Computed values

HSEsol+SOC gives tetragonal V5Mo3 (space group No. 123) (on the lattice of Ta5Mo3) a calculated energy band gap of 0.0 eV. DD-r²SCANH gives Fr2ZnCdI6 (space group P-3m1) (on the lattice of Fr2MgZnI6) a calculated energy band gap of 3.9 eV.